Computed values

With r2SCAN meta-GGA, we obtain for Fe2VTi [Fm-3m] a reflectivity at 450 nm of 46 %, a reflectivity at 550 nm of 50 %, a reflectivity at 633 nm of 53 % and a reflectivity at 650 nm of 54 %.
Calculations on Co5FeTi4 [P4/mmm] with r2SCAN meta-GGA yield a reflectivity at 450 nm of 53 %, a reflectivity at 550 nm of 50 %, a reflectivity at 633 nm of 53 % and a reflectivity at 650 nm of 53 %.
Calculations on AlZn2Ti [P4/mmm] with r2SCAN meta-GGA yield a reflectivity at 450 nm of 44 %, a reflectivity at 550 nm of 50 %, a reflectivity at 633 nm of 48 % and a reflectivity at 650 nm of 48 %.
Calculations on C [P6_3/mmc] with r2SCAN+rVV10 yield a reflectivity at 450 nm of 23 %, a reflectivity at 550 nm of 23 %, a reflectivity at 633 nm of 24 % and a reflectivity at 650 nm of 24 %.
With r2SCAN meta-GGA, we obtain for BiZrHfAs [P-3m1] a reflectivity at 450 nm of 49 %, a reflectivity at 550 nm of 45 %, a reflectivity at 633 nm of 45 % and a reflectivity at 650 nm of 45 %.
Calculations on BiSb2Te3 [P-3m1] with r2SCAN+rVV10 yield a reflectivity at 450 nm of 75 %, a reflectivity at 550 nm of 71 %, a reflectivity at 633 nm of 69 % and a reflectivity at 650 nm of 68 %.
Calculations on Al4Ti2C5 [R-3m] with r2SCAN meta-GGA yield a reflectivity at 450 nm of 26 %, a reflectivity at 550 nm of 31 %, a reflectivity at 633 nm of 43 % and a reflectivity at 650 nm of 44 %.
Calculations on Ca2MgAgN [P4/mmm] with r2SCAN meta-GGA yield a reflectivity at 450 nm of 41 %, a reflectivity at 550 nm of 29 %, a reflectivity at 633 nm of 17 % and a reflectivity at 650 nm of 15 %.
With r2SCAN meta-GGA, we obtain for AlCaSr2 [P4/mmm] a reflectivity at 450 nm of 40 %, a reflectivity at 550 nm of 60 %, a reflectivity at 633 nm of 69 % and a reflectivity at 650 nm of 71 %.
Calculations on Nb4RuIr3 [Pmmm] with r2SCAN meta-GGA yield a reflectivity at 450 nm of 62 %, a reflectivity at 550 nm of 60 %, a reflectivity at 633 nm of 54 % and a reflectivity at 650 nm of 53 %.
With r2SCAN meta-GGA, we obtain for Ni6MgAs4 [P-6m2] a reflectivity at 450 nm of 44 %, a reflectivity at 550 nm of 44 %, a reflectivity at 633 nm of 49 % and a reflectivity at 650 nm of 49 %.
With r2SCAN meta-GGA, we obtain for Ir6W5V [Immm] a reflectivity at 450 nm of 60 %, a reflectivity at 550 nm of 56 %, a reflectivity at 633 nm of 56 % and a reflectivity at 650 nm of 57 %.
Calculations on Ti3Mo2Ga [Cmmm] with r2SCAN meta-GGA yield a reflectivity at 450 nm of 53 %, a reflectivity at 550 nm of 59 %, a reflectivity at 633 nm of 60 % and a reflectivity at 650 nm of 60 %.
With r2SCAN meta-GGA, we obtain for Zn15Pt2Y2 [R-3m] a reflectivity at 450 nm of 55 %, a reflectivity at 550 nm of 57 %, a reflectivity at 633 nm of 64 % and a reflectivity at 650 nm of 66 %.
Calculations on Sn2Pd4MgLi [R-3m] with r2SCAN meta-GGA yield a reflectivity at 450 nm of 22 %, a reflectivity at 550 nm of 51 %, a reflectivity at 633 nm of 76 % and a reflectivity at 650 nm of 80 %.
With r2SCAN+rVV10, we obtain for RuTaS4 [Amm2] a reflectivity at 450 nm of 33 %, a reflectivity at 550 nm of 40 %, a reflectivity at 633 nm of 38 % and a reflectivity at 650 nm of 36 %.
Calculations on GaZn3Ni4 [Pmma] with r2SCAN meta-GGA yield a reflectivity at 450 nm of 44 %, a reflectivity at 550 nm of 54 %, a reflectivity at 633 nm of 60 % and a reflectivity at 650 nm of 61 %.
With r2SCAN meta-GGA, we obtain for ThV2Al20 [Fd-3m] a reflectivity at 450 nm of 60 %, a reflectivity at 550 nm of 69 %, a reflectivity at 633 nm of 70 % and a reflectivity at 650 nm of 72 %.
With r2SCAN meta-GGA, we obtain for Al11PdLa [C2/m] a reflectivity at 450 nm of 74 %, a reflectivity at 550 nm of 77 %, a reflectivity at 633 nm of 78 % and a reflectivity at 650 nm of 79 %.
Calculations on FeNi2Si [P4/mmm] with r2SCAN meta-GGA yield a reflectivity at 450 nm of 58 %, a reflectivity at 550 nm of 67 %, a reflectivity at 633 nm of 64 % and a reflectivity at 650 nm of 64 %.
With r2SCAN meta-GGA, we obtain for AuSrGe3 [I4mm] a reflectivity at 450 nm of 54 %, a reflectivity at 550 nm of 53 %, a reflectivity at 633 nm of 54 % and a reflectivity at 650 nm of 55 %.
Calculations on La2Pt4Zn3In [P-4m2] with r2SCAN meta-GGA yield a reflectivity at 450 nm of 44 %, a reflectivity at 550 nm of 49 %, a reflectivity at 633 nm of 58 % and a reflectivity at 650 nm of 59 %.
With r2SCAN meta-GGA, we obtain for Zn11CuSc [C2/m] a reflectivity at 450 nm of 63 %, a reflectivity at 550 nm of 59 %, a reflectivity at 633 nm of 60 % and a reflectivity at 650 nm of 60 %.
Calculations on PtZn6Ga12 [R-3] with r2SCAN meta-GGA yield a reflectivity at 450 nm of 77 %, a reflectivity at 550 nm of 77 %, a reflectivity at 633 nm of 77 % and a reflectivity at 650 nm of 77 %.